Simulation summary

LiNbO3-type OsLiO3 (R3c, No. 161)
functional: r2SCAN meta-GGA
mass density: 8.33 g/cm3
ΔE vs. competing phases: -35 meV per atom
cohesive energy per atom: 5.16 eV/atom

barium copper arsenide (BaCu2As2) (I4/mmm, No. 139)
functional: r2SCAN meta-GGA
ratio of the second-largest to the largest principal plasma energy: 1

lithium molybdenum fluoride (Li2MoF5) (C2/m, No. 12)
functional: r2SCAN meta-GGA
highest magnetic moment on any atom: 1.67 Bohr magnetons
net magnetization: 0.00 T
energy of the lowest non-ferromagnetic order relative to the ferromagnetic state: -57 meV per magnetic atom

GeAs2S (Pmn2_1, No. 31)
functional: r2SCAN+rVV10
calculated energy gap: 0.62 eV

NaBi2InO6 (R3)
functional: r2SCAN meta-GGA
calculated E_g (direct): 1.52 eV

CuNbCl6 (R3)
functional: r2SCAN+D4
ΔE_f: -1.32 eV/atom

sodium calcium beryllium silicide (NaCa4Be5Si5) (P-6m2, No. 187)
functional: DFT (PBEsol)
mass density: 2.20 g/cm3
total DOS at the Fermi energy: 0.27 per eV per atom

MgGe2Se2 (P-3m1, No. 164)
functional: r2SCAN+rVV10
calculated Kane energy E_P of the lowest direct interband transition: 7.44 eV
calculated energy of the absorption threshold above the fundamental gap: 0.06 eV

YB2C2 (Pbcn, No. 60)
functional: PBEsol, harmonic
softest optical mode frequency at q = 0 in GGA-PBEsol (negative if unstable): -26 cm⁻¹
highest Γ-point phonon frequency without LO-TO splitting (PBEsol): 1128 cm⁻¹
min ω_ph(q) over cell-doubling q (PBEsol, < 0 if imaginary): 42 cm⁻¹
maximum lattice vibrational frequency at the PBEsol level: 1141 cm⁻¹

strontium beryllium oxide (SrBe3O4) (P-62c, No. 190)
functional: r2SCAN+rVV10
remark: without LO-TO splitting
maximum zone-center phonon frequency (no LO-TO splitting): 1012 cm⁻¹

NaCs2SbSe4 (I-42m, No. 121)
functional: r2SCAN+rVV10
frequency of the lowest Γ-point optical mode: 39 cm⁻¹
highest Γ-point phonon frequency including LO–TO splitting: 259 cm⁻¹
mean polar phonon frequency: 71 cm⁻¹

CrSI (P42/mmc)
functional: r2SCAN+rVV10
net spin moment: 1.00 μ_B/atom